First-principles data

r²SCAN gives a sheet of BiSbTeSe2 (remark: doubtful: it includes the strain energy of another functional's geometry) a mixing energy relative to isostructural BiSbTe<sub>3</sub> and BiSbSe<sub>3</sub> sheets of 16.61 meV per atom.

r²SCAN predicts that a two-dimensional crystal of Bi<sub>2</sub>Sb<sub>2</sub>TeSe<sub>5</sub> (remark: doubtful: it includes the strain energy of another functional's geometry) has a mixing energy relative to isostructural BiSbTe<sub>3</sub> and BiSbSe<sub>3</sub> sheets of 24.18 meV per atom.